When NaRbAs₂O₆ in C2/c is calculated with r2SCAN shifted to the HSE06 gap, the E_onset (direct absorption, α = 1/μm) is 5.49 eV, the calculated E_onset − E_g is 0.51 eV, the E_onset (direct absorption, α = 10/μm) is 6.17 eV, the α at 589 nm (direct transitions only) is 0.00 per μm and the theoretical maximum power conversion efficiency of a 0.5 μm thick solar cell from direct absorption is 0.0 %.
When Ag2SO4 in I-42m is calculated with r2SCAN shifted to the HSE06 gap, the E_onset (direct absorption, α = 1/μm) is 4.11 eV, the calculated E_onset − E_g is 1.49 eV, the E_onset (direct absorption, α = 10/μm) is 5.86 eV, the α at 589 nm (direct transitions only) is 0.00 per μm and the theoretical maximum power conversion efficiency of a 0.5 μm thick solar cell from direct absorption is 0.0 %.
When ordered Cs₀.₂₅Rb₀.₇₅Br in Cmmm is calculated with r2SCAN+rVV10 shifted to the HSE06 gap, the E_onset (direct absorption, α = 1/μm) is 5.52 eV, the calculated E_onset − E_g is 0.02 eV, the E_onset (direct absorption, α = 10/μm) is 6.34 eV, the α at 589 nm (direct transitions only) is 0.00 per μm and the theoretical maximum power conversion efficiency of a 0.5 μm thick solar cell from direct absorption is 0.0 %.
We ran r2SCAN+rVV10 shifted to the HSE06 gap on Cs2AsBr5 in I4mm and found that its E_onset (direct absorption, α = 1/μm) is 3.59 eV, its calculated E_onset − E_g is 0.26 eV, its E_onset (direct absorption, α = 10/μm) is 3.63 eV, its α at 589 nm (direct transitions only) is 0.00 per μm and its theoretical maximum power conversion efficiency of a 0.5 μm thick solar cell from direct absorption is 0.8 %.
When AgRbCO₃ in Ibca is calculated with r2SCAN shifted to the HSE06 gap, the E_onset (direct absorption, α = 1/μm) is 4.80 eV, the calculated E_onset − E_g is 0.92 eV, the E_onset (direct absorption, α = 10/μm) is 4.97 eV, the α at 589 nm (direct transitions only) is 0.00 per μm and the theoretical maximum power conversion efficiency of a 0.5 μm thick solar cell from direct absorption is 0.0 %.
When PdRb₄Si₂O₇ in P-1 is calculated with r2SCAN shifted to the HSE06 gap, the E_onset (direct absorption, α = 1/μm) is 5.09 eV, the calculated E_onset − E_g is 1.08 eV, the E_onset (direct absorption, α = 10/μm) is 5.28 eV, the α at 589 nm (direct transitions only) is 0.00 per μm and the theoretical maximum power conversion efficiency of a 0.5 μm thick solar cell from direct absorption is 0.0 %.
We ran r2SCAN shifted to the HSE06 gap on Mg₂As₂O₅ in P-1 and found that its E_onset (direct absorption, α = 1/μm) is 4.42 eV, its calculated E_onset − E_g is 0.22 eV, its E_onset (direct absorption, α = 10/μm) is 5.07 eV, its α at 589 nm (direct transitions only) is 0.00 per μm and its theoretical maximum power conversion efficiency of a 0.5 μm thick solar cell from direct absorption is 0.0 %.
When CaN₂H₆Br₂ in C2/m is calculated with r2SCAN+rVV10 shifted to the HSE06 gap, the E_onset (direct absorption, α = 1/μm) is 5.78 eV, the calculated E_onset − E_g is 0.06 eV, the E_onset (direct absorption, α = 10/μm) is 6.61 eV, the α at 589 nm (direct transitions only) is 0.00 per μm and the theoretical maximum power conversion efficiency of a 0.5 μm thick solar cell from direct absorption is 0.0 %.
When CdK₂P₂O₆ in C2/m is calculated with r2SCAN shifted to the HSE06 gap, the E_onset (direct absorption, α = 1/μm) is 5.56 eV, the calculated E_onset − E_g is 0.36 eV, the E_onset (direct absorption, α = 10/μm) is 6.02 eV, the α at 589 nm (direct transitions only) is 0.00 per μm and the theoretical maximum power conversion efficiency of a 0.5 μm thick solar cell from direct absorption is 0.0 %.
When C₈H₂₄Cl₂N₂Si₄ in P2₁/c is calculated with r2SCAN+rVV10 shifted to the HSE06 gap, the E_onset (direct absorption, α = 1/μm) is 6.36 eV, the calculated E_onset − E_g is 0.13 eV, the E_onset (direct absorption, α = 10/μm) is 7.40 eV, the α at 589 nm (direct transitions only) is 0.00 per μm and the theoretical maximum power conversion efficiency of a 0.5 μm thick solar cell from direct absorption is 0.0 %.
We ran r2SCAN+rVV10 shifted to the HSE06 gap on C₁₂H₇N₃OS in Cc and found that its E_onset (direct absorption, α = 1/μm) is 3.91 eV, its calculated E_onset − E_g is 0.02 eV, its E_onset (direct absorption, α = 10/μm) is 3.93 eV, its α at 589 nm (direct transitions only) is 0.00 per μm and its theoretical maximum power conversion efficiency of a 0.5 μm thick solar cell from direct absorption is 0.1 %.
When BNH₂Br₂ in Cmc2₁ is calculated with r2SCAN+rVV10 shifted to the HSE06 gap, the E_onset (direct absorption, α = 1/μm) is 6.71 eV, the calculated E_onset − E_g is 0.63 eV, the E_onset (direct absorption, α = 10/μm) is 6.92 eV, the α at 589 nm (direct transitions only) is 0.00 per μm and the theoretical maximum power conversion efficiency of a 0.5 μm thick solar cell from direct absorption is 0.0 %.